Computed values

tetragonal CaPbTe2 (P4/mmm, no. 123) (+2.4% biaxial strain in the (001) plane, other dimensions held) was studied in LDA, where its harmonic average of the effective mass of holes over crystal directions equals 0.155 m_e, its elastic strain energy equals 13.38 meV per atom and its avg. in-plane stress (+ = tension) equals 2.687 GPa. orthorhombic GeO8Si2Sn (Immm, no. 71) (+2% uniaxial strain along [100]) was studied in LAK, where its harmonic average of the effective mass of holes over crystal directions equals 1.380 m_e, its elastic strain energy equals 4.700 meV per atom and its uniaxial tensile stress (negative in compression) equals 8.340 GPa. Within GFN1-xTB (tight binding), 3C-CGe is found to have a harmonic average of the effective mass of holes over crystal directions of 0.433 m_e, a modulus of rigidity (Hill average) of 108.5 GPa, an aggregate Young's modulus Y (VRH) of 265.1 GPa, an elastic stiffness coefficient c11 of 265.8 GPa and an elastic stiffness coefficient c12 of 105.2 GPa. trigonal Al6AsP5 (P3m1, no. 156) was studied in PBEsol, where its harmonic average of the effective mass of holes over crystal directions equals 0.382 m_e, its modulus of rigidity (Hill average) equals 44.69 GPa, its aggregate Young's modulus Y (VRH) equals 113.9 GPa, its elastic stiffness coefficient c11 equals 152.8 GPa and its elastic stiffness coefficient c12 equals 55.01 GPa. Within PBEsol, Ba2AlNbO6 (P4/mmm) (remark: doubtful: the gap is so narrow that the bands may be inverted) is found to have a harmonic average of the effective mass of holes over crystal directions of 1.323 m_e. cubic perovskite CaO3Sn was studied in PBE (remark: doubtful), where its harmonic average of the effective mass of holes over crystal directions equals 1.035 m_e. Mg3O2S (P-3m1) was studied in WC, where its harmonic average of the effective mass of holes over crystal directions equals 0.483 m_e, its modulus of rigidity (Hill average) equals 78.62 GPa, its aggregate Young's modulus Y (VRH) equals 192.3 GPa, its elastic stiffness coefficient c11 equals 221.0 GPa and its elastic stiffness coefficient c12 equals 72.32 GPa. Within GLLB-SC, monoclinic CaCdMg2Se4 (Cm, no. 8) (+3% biaxial strain in the (001) plane) is found to have a harmonic average of the effective mass of holes over crystal directions of 0.882 m_e. Within LDA, rhombohedral Bi2Ge2Te5 (R3m, no. 160) (+0.75% biaxial strain in the (0001) plane) (remark: doubtful: the gap is so narrow that the bands may be inverted) is found to have a harmonic average of the effective mass of holes over crystal directions of 0.264 m_e. A sheet of GaS was studied in PBEsol (remark: doubtful), where its harmonic average of the effective mass of holes over crystal directions equals 3.187 m_e. Within revPBE, monoclinic GeN8Si4Sn (Pm, no. 6) is found to have a harmonic average of the effective mass of holes over crystal directions of 1.214 m_e. Within PBE, a freestanding sheet of Sb4Se3Te3 (-3% biaxial strain in its plane) is found to have a harmonic average of the effective mass of holes over crystal directions of 0.205 m_e, an elastic strain energy of 14.50 meV per atom and an avg. in-plane σ_2D (tension > 0) of -2.670 N/m.